Computed values

GGA-PBEsol gives a (10-10) surface slab of V2W (t_film ≈ 11 Å, surface ∥ parent {211}_cubic, outermost V → Nb) an average nearest-neighbor distance of 2.594 angstrom, a thickness excluding van der Waals radii of 9.991 angstrom and a nearest-neighbor distance between a substituted site and the rest of the film of 2.650 angstrom.

r²SCAN gives the (001) surface plane of monoclinic Hf2TiN2 (space group C2/m) (16.9 Å thick) an average nearest-neighbor distance of 2.075 angstrom, a z_max − z_min of the slab's atomic positions of 15.58 angstrom and a minimum interatomic distance of 1.882 angstrom.

GGA-PBEsol predicts that the (001) surface of Ni8Al (space group I4/mmm) (5.2 Å film) has an average nearest-neighbor distance of 2.420 angstrom, a z_max − z_min of the slab's atomic positions of 3.553 angstrom and a minimum interatomic distance of 2.407 angstrom.

r²SCAN gives the (010) surface plane of monoclinic Al2Ge2O7 (space group P2_1/c) (4.8 Å thick) an average nearest-neighbor distance of 1.774 angstrom, a z_max − z_min of the slab's atomic positions of 3.854 angstrom and a minimum interatomic distance of 1.745 angstrom.

r²SCAN predicts that the (001) surface plane of tetragonal Sr8Ca (space group I4/mmm) (8.8 Å thick) has an average nearest-neighbor distance of 4.160 angstrom, a z_max − z_min of the slab's atomic positions of 6.063 angstrom and a minimum interatomic distance of 4.071 angstrom.

r²SCAN predicts that the (11-20) surface of TaSi2C3 (space group P3m1) (5.6 Å film) has an average nearest-neighbor distance of 1.758 angstrom, a z_max − z_min of the slab's atomic positions of 4.333 angstrom and a minimum interatomic distance of 1.407 angstrom.

GGA-PBEsol predicts that a (110) film of HfAu2Zn (about 9 Å thick, with Sc for the outermost Hf) has an average nearest-neighbor distance of 2.743 angstrom, a thickness excluding van der Waals radii of 7.094 angstrom and a nearest-neighbor distance between a substituted site and the rest of the film of 2.785 angstrom.

GGA-PBEsol predicts that a (100) film of CaZnGa3 (about 8 Å thick, with Sr for the outermost Ca) has an average nearest-neighbor distance of 2.676 angstrom, a thickness excluding van der Waals radii of 6.658 angstrom and a nearest-neighbor distance between a substituted site and the rest of the film of 3.274 angstrom.

r²SCAN gives the (101) surface plane of tetragonal TiNiGe2 (space group P4/nmm) (10.1 Å thick) an average nearest-neighbor distance of 2.462 angstrom, a z_max − z_min of the slab's atomic positions of 9.709 angstrom and a minimum interatomic distance of 2.239 angstrom.

HSE predicts that the (010) surface plane of orthorhombic Al2AsSb (space group Pmc2_1) (14.4 Å thick) has an average nearest-neighbor distance of 2.516 angstrom, a z_max − z_min of the slab's atomic positions of 12.58 angstrom and a minimum interatomic distance of 2.484 angstrom.

GGA-PBEsol predicts that the (100) surface plane of tetragonal U2Pd2Sn (space group P4/mbm) (11.2 Å thick) has an average nearest-neighbor distance of 2.804 angstrom, a z_max − z_min of the slab's atomic positions of 9.489 angstrom and a minimum interatomic distance of 2.748 angstrom.

r²SCAN predicts that the (100) surface plane of orthorhombic GaAlSb2 (space group Pca2_1) (15.0 Å thick) has an average nearest-neighbor distance of 2.620 angstrom, a z_max − z_min of the slab's atomic positions of 13.47 angstrom and a minimum interatomic distance of 2.574 angstrom.